| Formula | System | Method | Remark | Result |
|---|---|---|---|---|
| the gas-phase reaction CoCp(CO)(NCMe) → CoCp(CO) + MeCN | NCMe: acetonitrile | CCSD(T)//PBE0-D3(BJ) | a ground state's spin is unsure; a large T1 diagnostic | BDE_298 91.2 kJ mol⁻¹ |
| the gas-phase reaction Zr(NMe2)(OH)3 → Zr(NMe2)(OH)2 + OH | - | PBE0-D3(BJ) | not checked against measurements | BDE_298 501.4 kJ mol⁻¹; entropy change of the reaction at 298 K and 1 bar 132 J/(mol K) |
| gas-phase reaction SiMe3(nBu) → SiMe3 + nBu | - | ωB97M-V//PBE0-D3(BJ) | - | BDE_298 379.3 kJ mol⁻¹; ΔG (298 K, 1 bar) 321 kJ mol⁻¹; ΔG (500 K, 1 bar) 280 kJ mol⁻¹; ΔG (700 K, 1 bar) 239 kJ mol⁻¹ |
| gas-phase reaction Hf(NMe2)3(SMe) → Hf(NMe2)3 + SMe | - | ωB97M(2)//PBE0-D3(BJ) | not checked against measurements | BDE_298 396.4 kJ mol⁻¹ |
| gas-phase reaction ZrCl3(dmae) → ZrCl3 + dmae | dmae: 2-dimethylaminoethoxo | r2SCAN-D4//PBE0-D3(BJ) | not checked against measurements | BDE_298 502.2 kJ mol⁻¹ |
| the gas-phase reaction MgCl(NCO) → MgCl + NCO | - | CCSD(T)//PBE0-D3(BJ) | not checked against measurements | BDE_298 458.2 kJ mol⁻¹ |
| gas-phase reaction SnCl3(NSi2H6) → SnCl3 + NSi2H6 | NSi2H6: disilylamido | CCSD(T)//PBE0-D3(BJ) | not checked against measurements | BDE_298 338.7 kJ mol⁻¹ |
| the gas-phase reaction MgCl(NEtMe) → MgCl + NEtMe | - | PBE0-D3(BJ) | not checked against measurements | BDE_298 267.9 kJ mol⁻¹; entropy change of the reaction at 298 K and 1 bar 164 J/(mol K) |
| gas-phase reaction GaH2(NMe2) → GaH(NMe2) + H | - | ωB97M(2)//PBE0-D3(BJ) | not checked against measurements | BDE_298 345.4 kJ mol⁻¹ |
| gas-phase reaction Ni(CO)3(py) → Ni(CO)3 + pyridine | py: pyridine | ωB97M-V//PBE0-D3(BJ) | this method missed its lab check; unsure, as CCSD(T) disagrees | BDE_298 63.3 kJ mol⁻¹; ΔG (298 K, 1 bar) 20 kJ mol⁻¹; ΔG (500 K, 1 bar) -12 kJ mol⁻¹; ΔG (700 K, 1 bar) -43 kJ mol⁻¹ |
| gas-phase reaction LaMe3 → LaMe2 + Me | - | ωB97M(2)//PBE0-D3(BJ) | not checked against measurements | BDE_298 256.3 kJ mol⁻¹ |
| gas-phase reaction TiCl3Br → TiCl3 + Br | - | ωB97M-V//PBE0-D3(BJ) | unsure, as CCSD(T) disagrees | BDE_298 274.0 kJ mol⁻¹; ΔG (298 K, 1 bar) 233 kJ mol⁻¹; ΔG (500 K, 1 bar) 206 kJ mol⁻¹; ΔG (700 K, 1 bar) 179 kJ mol⁻¹ |
| gas-phase reaction GeCl3(OH) → GeCl3 + OH | - | ωB97M-V//PBE0-D3(BJ) | not checked against measurements | BDE_298 402.5 kJ mol⁻¹; ΔG (298 K, 1 bar) 358 kJ mol⁻¹; ΔG (500 K, 1 bar) 328 kJ mol⁻¹; ΔG (700 K, 1 bar) 297 kJ mol⁻¹ |
| gas-phase reaction Ni(CO)3(PEt3) → Ni(CO)3 + PEt3 | - | PBE0-D3(BJ) | this method missed its lab check | BDE_298 151.7 kJ mol⁻¹; entropy change of the reaction at 298 K and 1 bar 182 J/(mol K) |
| the gas-phase reaction SnMe3Ph → SnMe3 + Ph | - | CCSD(T)//PBE0-D3(BJ) | not checked against measurements | BDE_298 338.2 kJ mol⁻¹ |
| the gas-phase reaction SiMe3(OH) → SiMe2(OH) + Me | - | CCSD(T)//PBE0-D3(BJ) | - | BDE_298 388.7 kJ mol⁻¹ |